Compound, Case, Theory, Remark, Transition-state energy relative to the adsorbed state [eV], Transition-state energy referenced to the reactants at infinite separation [eV]
OH-terminated amorphous SiO2 (4.1 OH nm⁻²), "reaction triazole → C2H2N3* + H* (by N-H scission, opening one of the surface's Si-O bonds; triazole = 1,2,4-triazole), 1.45 nm² cell", ωB97M-V//r2SCAN+rVV10, r2SCAN+rVV10 missed its lab check on barriers; one patch of a glass that a learned potential made; the slab has a lower form, 1.56, 0.31